First-principles data

β-silicon nitride, Si-site Sr, charge state -2, Sr relaxed off-center, resembling an interstitial–vacancy pair
functional: HSE06
remark: its small supercell probably lowers the symmetry
smallest eigenvalue of the on-site force-constant matrix of Sr: 6.4 eV/Å²
intermediate principal on-site spring constant k_mid of strontium: 10.8 eV/Å²
largest eigenvalue of the on-site force-constant matrix of Sr: 21.7 eV/Å²